1. InGaZnO$_4$ (amorphous), 96 O atoms, defect-free, quenched sample 3: LAK on r2SCAN geometries (remark: such values missed their lab check; a learned potential made the glass) mean absolute C_Q(¹⁷O) (all sites) 3.55 MHz, magnitude of the ¹⁷O quadrupole coupling constant C_Q averaged over the 48 atoms with 3 metal nearest neighbors 4.69 MHz, magnitude of the ¹⁷O quadrupole coupling constant C_Q averaged over the 48 atoms with 4 metal nearest neighbors 2.42 MHz